Calculated properties

DFT (PBEsol) predicts that Pb2ZrTiO6 in #25 (under biaxial strain of +0.5% in the (001) plane) has a d_max from Pb to its first coordination shell of 2.917 angstrom and a strain component in the direction normal to (001) of -0.752 %.